Simulation summary

Ti4As3 in I-43d, cubic, neutral titanium antisite on the arsenic site (Ti_As), 28-atom supercell
functional: DFT (PBEsol)
N(E) within ~0.4 eV of E_F: 0.805 states/eV per atom

Y2AuIn8 in Cmmm, orthorhombic, lanthanum replacing yttrium (La_Y), 1-in-6 replacement
functional: DFT (r2SCAN)
ΔE_sub: -0.35 eV

Ni2AuCu in P4mm, tetragonal, (110) surface plane, d_slab = 7.7 Å
functional: DFT (r2SCAN)
E_vac − E_F: 4.88 eV

CuBiSF2 in Cmcm, orthorhombic, (110) surface plane, d_slab = 7.3 Å
functional: DFT (PBEsol)
ionization potential: 5.68 eV